We ran B3LYP-D4/C-PCM with no outer waters on [Al(C2H6O2)(H2O)5]3+ (solvent: water) (octahedral, singlet, ligand bound by 1 alcohol OH, protonated at alcohol O and coordinated alcohol O; ligand, in any protonation state: ethylene glycol) and found that its bond length from Al to the ligand's alcohol OH is 1.924 Å, its r_min(Al–O_water) is 1.879 Å and its longest Al–O(aqua) distance is 1.910 Å.